We ran HSE06 (relaxed in HSE06) on interstitial H in amorphous Ga-Sn-Zn oxide (Ga:Sn:Zn = 1:2:4) (Fermi level at the conduction band minimum, against ½H2) (remark: a learned potential made the glass; not checked against measurements) and found that its standard deviation over sites of the formation energy (charge +1) is 0.21 eV, its standard deviation over sites of the formation energy (charge -1) is 0.37 eV and its standard deviation over sites of the formation energy (charge -1, counting only the hydride at -1) is 0.31 eV.

We ran r²SCAN on an O vacancy holding one H in amorphous In-Si-Zn oxide (In:Si:Zn = 3:1:2) (Fermi level at the conduction band minimum, against ½O2 and ½H2) (remark: a learned potential made the glass; not checked against measurements) and found that its standard deviation over sites of the formation energy (charge +1) is 0.34 eV.

We ran HSE06 (relaxed in HSE06) on H_i defect in amorphous In-Sn oxide, cation ratio In:Sn = 9:1 (Fermi level at the conduction band minimum, against ½H2) (remark: a learned potential made the glass; not checked against measurements; some of its traps are shallow in r2SCAN, and may ionise in a larger cell) and found that its standard deviation over sites of the formation energy (charge -1) is 0.54 eV.

We ran HSE06 (relaxed in HSE06) on oxygen vacancy (V_O) in amorphous indium tin zinc oxide with In:Sn:Zn = 1:1:1 (Fermi level at the conduction band minimum, against ½O2) (remark: a learned potential made the glass; not checked against measurements) and found that its standard deviation over sites of the formation energy (charge +2) is 0.80 eV.

When interstitial O in amorphous In2O3 (Fermi level at the conduction band minimum, against ½O2) is calculated with HSE06 (relaxed in HSE06) (remark: a learned potential made the glass; not checked against measurements, and a related check on crystals missed), the standard deviation over sites of the formation energy (charge -1) is 0.30 eV and the standard deviation over sites of the formation energy (charge -2) is 0.30 eV.

We ran r²SCAN on interstitial H in a non-crystalline In-Ga-Zn mixed oxide (In:Ga:Zn = 4:1:1 by moles of metal) (Fermi level at the conduction band minimum, against ½H2) (remark: a learned potential made the glass; not checked against measurements) and found that its standard deviation over sites of the formation energy (charge +1) is 0.22 eV.

We ran HISS on interstitial H in a non-crystalline In-Sn-Zn mixed oxide (In:Sn:Zn = 3:1:2 by moles of metal) (Fermi level at the conduction band minimum, against ½H2) (remark: a learned potential made the glass; not checked against measurements) and found that its standard deviation over sites of the formation energy (charge +1) is 0.21 eV and its standard deviation over sites of the formation energy (charge -1, counting only the hydride at -1) is 0.31 eV.

We ran HSE06 on interstitial O in a non-crystalline In-Ga-Zn mixed oxide (In:Ga:Zn = 3:2:1 by moles of metal) (Fermi level at the conduction band minimum, against ½O2) (remark: a learned potential made the glass; not checked against measurements, and a related check on crystals missed) and found that its standard deviation over sites of the formation energy (charge -2) is 0.27 eV.

We ran HISS on N on O's site in amorphous Ga-Zn oxide (Ga:Zn = 1:2) (Fermi level at the conduction band minimum, against ½N2 and ½O2) (remark: a learned potential made the glass; not checked against measurements, and a related check on crystals missed; a single hole may be bound too weakly) and found that its standard deviation over sites of the formation energy (charge 0) is 0.21 eV.

When oxygen vacancy in amorphous Sn–Zn–O (Sn:Zn = 1:2) (Fermi level at the conduction band minimum, against ½O2) is calculated with DD-PBE0 (remark: a learned potential made the glass; not checked against measurements), the standard deviation over sites of the formation energy (charge +2) is 0.86 eV.

When oxygen vacancy in amorphous Sn–Zn–O (Sn:Zn = 1:1) (Fermi level at the conduction band minimum, against ½O2) is calculated with r²SCAN (remark: a learned potential made the glass; not checked against measurements; some of its traps are shallow in r2SCAN, and may ionise in a larger cell), the standard deviation over sites of the formation energy (charge 0) is 0.51 eV.

When an O vacancy in amorphous In-Sn oxide (In:Sn = 1:1) (Fermi level at the conduction band minimum, against ½O2) is calculated with HSE06 (remark: a learned potential made the glass; not checked against measurements; some of its traps are shallow in r2SCAN, and may ionise in a larger cell), the standard deviation over sites of the formation energy (charge 0) is 0.54 eV.